Simulation summary

Crystal & Space group & Method & Remark & K$_0$ [GPa] \\
\hline
PdNiSi$_2$ & Pmm2 & PET-OMat-S (machine-learned potential) & doubtful & 160 \\
MnFeNi4Pt2 & P-4m2 & PET-OMat-S (machine-learned potential) & - & 148 \\
Ag$_3$Co & Imm2 & MACE-MPA-0 (machine-learned potential) & - & 101 \\
Sc$_2$Ge$_2$Se$_5$ & P$\bar{3}$m1 & LDA & - & 45 \\
Ta$_3$W$_4$ & R3 & EAM (force field) & - & 255 \\
BaSn$_2$Bi$_2$ & P$\bar{3}$m1 & PET-OMat-S (machine-learned potential) & - & 24 \\
Ti$_2$NbCN$_2$ & P3m1 & MACE-MPA-0 (machine-learned potential) & - & 279 \\
Ru$_5$Pt & P$\bar{6}$m2 & PBE & - & 301 \\
WPt6Al6 & Cm & PET-OMat-S (machine-learned potential) & - & 145 \\
CoCuSn$_2$ & Pmn2$_1$ & PET-OMat-S (machine-learned potential) & - & 94 \\
SnGeSi6 & R3m & GFN1-xTB (tight binding) & - & 82 \\
LiCoGa$_2$ & Fm$\bar{3}$m & SevenNet-0 (machine-learned potential) & - & 105 \\